DFT results

- Mg6InGa3 (space group P21/m, monoclinic): r2SCAN, from the Fermi surface direction-averaged plasma frequency 5.92 eV